GFN1-xTB (tight binding) run on SnSi₅Ge₆ (#115), +1.12% shear strain between [110] and [001] (remark: doubtful: the gap is so narrow that the bands may be inverted) finished: mean electron mass = 0.35 m_e
RPBE run on cubic Cs3AlF6 (Fm-3m), -1% uniaxial strain along [111] finished: mean electron mass = 0.45 m_e
GFN1-xTB (tight binding) run on W₄S₃Se₅ (#156), +2% biaxial strain in the (0001) plane, other dimensions held finished: mean electron mass = 0.54 m_e
r2SCAN run on CaPbHf₂O₆ (#123) finished: mean electron mass = 0.69 m_e
r2SCAN run on LuAP (#155) finished: mean electron mass = 0.44 m_e
rVV10 run on In3AlP4 (Cm) finished: mean electron mass = 0.07 m_e
AM05 run on scandium tantalate (#14) finished: mean electron mass = 0.65 m_e
SCAN run on titanium orthosilicate (#164), on the lattice of GeSiO4 finished: mean electron mass = 1.16 m_e